AlBN2 (space group P3m1), (11-20) slab, slab thickness = 7.1 Å by r²SCAN+rVV10 => conduction band minimum below the vacuum level 2.26 eV
hafnium(IV) oxide (HfO2) (space group P42/nmc), (100) slab, slab thickness = 3.6 Å by DFT (PBEsol) => conduction band minimum below the vacuum level 2.34 eV [lab value: HfO2 (phase not stated): electron affinity 2.7 eV]
A-type yttrium sesquioxide (space group P-3m1), (0001) slab, slab thickness = 11.6 Å by HSE06@PBE => conduction band minimum below the vacuum level 1.66 eV [lab value: Y2O3 (Ia-3): electron affinity 1.84 eV]
ordered Hf0.5Zr0.5O2 (space group Pmmn), (100) slab, slab thickness = 7.2 Å by DFT (PBE) => conduction band minimum below the vacuum level 2.43 eV
Ga2Al3P2As3 (space group Imm2), (100) surface, 7.9 Å film by PBE+D3 => conduction band minimum below the vacuum level 4.06 eV
ditantalum pentoxide (Ta2O5), (010) surface slab, ~13 Å thick by DFT (PBEsol) => conduction band minimum below the vacuum level 4.75 eV
N5Sc4Y (space group C2/m), (100) slab, slab thickness = 14.1 Å by DFT (PBE) => conduction band minimum below the vacuum level 3.50 eV
ordered Mg0.5Zn0.5O (space group P4/mmm), (110) slab, slab thickness = 17.0 Å by r²SCAN+D4 => conduction band minimum below the vacuum level 2.59 eV
AlInN4Sc2 (space group P3m1), (11-20) slab, slab thickness = 6.9 Å by HSEsol => conduction band minimum below the vacuum level 2.64 eV
As3Ga2In3Sb2 (space group R3m), (11-20) slab, slab thickness = 8.6 Å by hybrid DFT (HSE06) => conduction band minimum below the vacuum level 3.71 eV
cuprite (red copper oxide), (111) slab, slab thickness = 10.0 Å by vdW-DF-cx => conduction band minimum below the vacuum level 4.51 eV [lab value: Cu2O (cuprite, Pn-3m): electron affinity 3.1 eV (300 K, approximate)]
15R-zinc monosulfide, (11-20) slab, slab thickness = 7.7 Å by DFT (LDA) => conduction band minimum below the vacuum level 3.82 eV [lab value: ZnS (phase not stated): electron affinity 3.9 eV (300 K)]